Formula & Symmetry & Case & Theory & DOS near E$_{F}$ (about ±0.2 eV) [states/eV per atom] \\
\hline
ScGe & I41/amd & (001) surface, 10.0 Å film & hybrid DFT (HSE06) & 0.609 \\